CsV2F7 [Cmcm] by r²SCAN+rVV10 => formation energy -3.30 eV/atom
VRh2CrO6 [#146], start: r²SCAN by spin-polarised G₀W₀@r²SCAN => margin from the conduction edge up to the lowest empty d level by G0W0 from r2SCAN 0.00 eV
zinc aluminate spinel [#227] by r2SCAN => shear modulus 110 GPa, Young's modulus 281 GPa [experimental value: shear modulus 95.1 GPa (gahnite, Voigt-Reuss-Hill average, Brillouin scattering), Young's modulus 230 GPa (ceramic)]
Fe2Si2O5(OH)4 [P1] by r²SCAN+U+rVV10 => magnetic moment 0.00 μB/atom
AlCaLiN2 [#14] by G₀W₀@r²SCAN => least direct gap by G0W0 from r2SCAN 4.78 eV, excess of the least direct gap over the band gap by G0W0 from r2SCAN 0.02 eV
Co2TiZr [#225] by r2SCAN => density 7.12 g/cm³, energy above competing phases 40 meV/atom, cohesive energy 5.28 eV/atom, states at Fermi level 0.54 per eV per atom
ZrYO2N [#164] by HSE06 => computed band gap 3.25 eV
K2TiReO6 [Fm-3m] by PBE => volume 12.1 Å³/atom